Computed values

According to r2SCAN on r2SCAN+rVV10 geometries, a surface Mo atom (bonded to 2 O and 10 Mo, and to C of the adsorbate; 1.0 Å below the adsorbate-free surface's top heavy atom) beside reacted Hf(MeCp)2Me(OMe) (split into C13H17HfO (on Mo and O) and CH3 (on Mo)) on half-monolayer (2×1) phase of O in triply coordinated sites on Mo(110) (adsorbed at a surface density of 0.55 × 10¹⁴ per cm²) (remark: other products may be lower) has a Bader charge of Mo (ground state) of 0.69 e and a Bader charge of Mo (with the core hole, counting its charge) of 0.23 e.